## Ti6AlGa2N3 in C2/m, #12, C2/m ordering, 33% unlike pairs
HSE results
remark: doubtful: it includes the strain energy of another functional's geometry
enthalpy of formation: -1.23 eV per atom

## AlGaS3 in R3m, #160
RPA@r²SCAN results
enthalpy of formation: -1.07 eV per atom